DFT results

Compound, System, Theory, Remark, Bond length d(Cl-Ti) [Å], Height h above the top non-H atom of the adsorbate-free slab [Å]
hydroxylated SnO₂(110) surface of rutile carrying 4.7 terminal plus 4.7 bridging OH per nm², "Cl atom (in Cl3Ti; bonded to Ti; one of 2 alike) of the adsorbed product of the step O-H* + TiCl4 → O-TiCl3* + HCl, coverage 0.78 per nm²", r2SCAN+rVV10, the product may have lower forms, 2.24, 3.0